Calculated properties

We ran PBE0-D3(BJ)/SMD//B3LYP-D4 with no outer waters on the aqueous conversion of [In(CN)(H2O)5]²⁺ (octahedral, singlet, ligand bound by 1 C) to [In(CN)(H2O)6]²⁺ (pentagonal bipyramidal, singlet, ligand bound by 1 C) (balanced by liquid water; ligand, in any protonation state: cyanide) (remark: not checked against measurements) and found that its standard Gibbs free energy change at 25 °C is 22.1 kJ mol⁻¹.

We ran r2SCAN-D4/SMD//B3LYP-D4 with no outer waters on the aqueous conversion of [Fe(C6H6NO6)(H2O)2] (distorted octahedral, sextet, ligand bound by 1 amine N and 3 carboxyl O) to [Fe(C6H6NO6)(H2O)] (trigonal bipyramidal, sextet, ligand bound by 1 amine N and 3 carboxyl O) (balanced by liquid water; ligand, in any protonation state: nitrilotriacetate) (remark: not checked against measurements) and found that its standard Gibbs free energy change at 25 °C is 12.5 kJ mol⁻¹.

We ran r2SCAN-D4/SMD//B3LYP-D4 with no outer waters on the aqueous conversion of [Fe(C4H2O4)(H2O)4]⁺ (octahedral, sextet, ligand bound by 2 carboxyl O) to [Fe(C4H3O4)(OH)(H2O)3]⁺ (octahedral, sextet, ligand bound by 2 carboxyl O, protonated at carboxyl O) (balanced by liquid water; ligand, in any protonation state: maleate) (remark: not checked against measurements) and found that its standard Gibbs free energy change at 25 °C is 7.1 kJ mol⁻¹.

When the aqueous conversion of [Mn(C2H3O2)(H2O)5]²⁺ (octahedral, quintet, ligand bound by 1 carboxyl O) to [Mn(C2H4O2)(OH)(H2O)4]²⁺ (octahedral, quintet, ligand bound by 1 carboxyl O, protonated at carboxyl O) (balanced by liquid water; ligand, in any protonation state: acetate) is calculated with ωB97M-V/SMD//B3LYP-D4 with no outer waters (remark: not checked against measurements), the standard Gibbs free energy change at 25 °C is -11.4 kJ mol⁻¹.

We ran PBE0-D3(BJ)/SMD//B3LYP-D4 with no outer waters on the aqueous conversion of [In(C6H18N4)(H2O)2]³⁺ (distorted octahedral, singlet, ligand bound by 4 amine N) to [In(C6H18N4)(H2O)3]³⁺ (capped trigonal prismatic, singlet, ligand bound by 4 amine N) (balanced by liquid water; ligand, in any protonation state: triethylenetetramine) (remark: not checked against measurements) and found that its standard Gibbs free energy change at 25 °C is 15.1 kJ mol⁻¹.

When the aqueous conversion of [Zr(C4H4O5)(H2O)5]²⁺ (distorted capped trigonal prismatic, singlet, ligand bound by 1 alcohol O and 1 carboxyl O, protonated at carboxyl O) to [Zr(C4H4O5)(H2O)6]²⁺ (dodecahedral, singlet, ligand bound by 1 alcohol O and 1 carboxyl O, protonated at carboxyl O) (balanced by liquid water; ligand, in any protonation state: L-malate) is calculated with LC-ωPBE-D3(BJ)/SMD//B3LYP-D4 with no outer waters (remark: not checked against measurements), the standard Gibbs free energy change at 25 °C is 9.1 kJ mol⁻¹.

We ran PBE0-D3(BJ)/SMD//B3LYP-D4 with no outer waters on the aqueous conversion of [Cd(C3H2O4)2(H2O)3]²⁻ (octahedral, singlet, ligand bound by 3 carboxyl O) to [Cd(C3H2O4)2(H2O)]²⁻ (square pyramidal, singlet, ligand bound by 4 carboxyl O) (balanced by liquid water; ligand, in any protonation state: malonate) (remark: not checked against measurements) and found that its standard Gibbs free energy change at 25 °C is -1.1 kJ mol⁻¹.

We ran ωB97M-V/SMD//B3LYP-D4 with 12 explicit outer waters and a learned potential's vibrations on the aqueous conversion of [Ce(NO2)(H2O)7]²⁺ (capped square antiprismatic, doublet, ligand bound by 2 O) to [Ce(NO2)(H2O)7]²⁺ (square antiprismatic, doublet, ligand bound by 1 O) (ligand, in any protonation state: nitrite) (remark: not checked against measurements; unsure by about 10 kJ/mol) and found that its standard Gibbs free energy change at 25 °C is 17.0 kJ mol⁻¹.

When the aqueous conversion of [Pt(SO4)2(H2O)2]²⁻ (square planar, singlet, ligand bound by 2 sulfuryl O) to [Pt(SO4)2(H2O)]²⁻ (square planar, singlet, ligand bound by 3 sulfuryl O) (balanced by liquid water; ligand, in any protonation state: sulfate) is calculated with PBE0-D3(BJ)/SMD//B3LYP-D4 with no outer waters (remark: not checked against measurements), the standard Gibbs free energy change at 25 °C is 7.0 kJ mol⁻¹.

We ran PBE0-D3(BJ)/SMD//B3LYP-D4 with no outer waters on the aqueous conversion of [Hg(C2H3N3)2(H2O)3]²⁺ (distorted square pyramidal, singlet, ligand bound by 2 ring N, protonated at ring N ×2) to [Hg(C2H3N3)2(H2O)2]²⁺ (seesaw, singlet, ligand bound by 2 ring N, protonated at ring N ×2) (balanced by liquid water; ligand, in any protonation state: 1,2,4-triazole) (remark: not checked against measurements; a structure keeps a stray imaginary mode) and found that its standard Gibbs free energy change at 25 °C is -13.6 kJ mol⁻¹.

When the aqueous conversion of [Ti(C2H3O2)(H2O)5]²⁺ (pentagonal bipyramidal, doublet, ligand bound by 2 carboxyl O) to [Ti(C2H4O2)(OH)(H2O)4]²⁺ (octahedral, doublet, ligand bound by 1 carboxyl O, protonated at carboxyl O) (balanced by liquid water; ligand, in any protonation state: acetate) is calculated with LC-ωPBE-D3(BJ)/SMD//B3LYP-D4 with no outer waters (remark: not checked against measurements), the standard Gibbs free energy change at 25 °C is 16.0 kJ mol⁻¹.

When the aqueous conversion of [Cd(C3H3O4)(H2O)5]⁺ (octahedral, singlet, ligand bound by 1 carboxyl O, protonated at carboxyl O) to [Cd(C3H3O4)(H2O)6]⁺ (pentagonal bipyramidal, singlet, ligand bound by 1 carboxyl O, protonated at carboxyl O) (balanced by liquid water; ligand, in any protonation state: malonate) is calculated with r2SCAN-D4/SMD//B3LYP-D4 with no outer waters (remark: not checked against measurements), the standard Gibbs free energy change at 25 °C is 18.4 kJ mol⁻¹.